Calculated properties

## amorphous indium zinc oxide with an atomic In:Zn ratio of 1:3, O atom (bonded to 4 Zn at 1.92 to 2.01 Å), non-defective cell, melt-quench realization 1
r2SCAN with semicore states results
remark: such values missed their lab check; a learned potential made the glass
C_Q(¹⁷O): 1.59 MHz

## a-InGaZnO₄ obtained at a quenching rate of 3 K ps⁻¹, O atom (bonded to 1 In, 1 Ga and 2 Zn; 2.82 Å from the defect) (the lower in coupling of 2 such) at an O vacancy holding one H (charge -1; as H on metal; the missing O was bonded to 1 In, 1 Ga and 2 Zn; nearest metals Ga at 1.2 Å, Ga at 1.7 Å, Ga at 2.8 Å, Zn at 3.0 Å and In at 3.3 Å)
HSE06 on r2SCAN geometries results
remark: such values missed their lab check; a learned potential made the glass; it may ionize in a larger cell; metals trap two of the electrons, and in HSE06 such forms are almost never as stable as charge +1; the sign means little, as η is near 1
C_Q(¹⁷O): -1.48 MHz

## amorphous indium zinc oxide with an atomic In:Zn ratio of 2:1, O atom (bonded to 4 In; 3.88 Å from the defect) at an O vacancy holding two H (charge +2; as one H on metal and a hydroxyl; the missing O was bonded to 2 In and 2 Zn; nearest metals In at 2.0 Å, Zn at 2.1 Å, In at 2.7 Å, Zn at 3.3 Å and Zn at 3.4 Å)
r²SCAN results
remark: such values missed their lab check; a learned potential made the glass; the sign means little, as η is near 1
C_Q(¹⁷O): -2.09 MHz
quadrupole asymmetry parameter η: 0.91

## amorphous oxide with a metal composition of In:Ga:Zn = 5:1:3, O atom (bonded to 2 In and 1 Ga; 3.68 Å from the defect) at an O vacancy (charge 0; the missing O was bonded to 2 In, 1 Ga and 1 Zn; nearest metals Ga at 1.7 Å, Zn at 1.7 Å, In at 2.5 Å, In at 3.0 Å and Ga at 3.5 Å)
LAK on r2SCAN geometries results
remark: such values missed their lab check; a learned potential made the glass
C_Q(¹⁷O): 4.40 MHz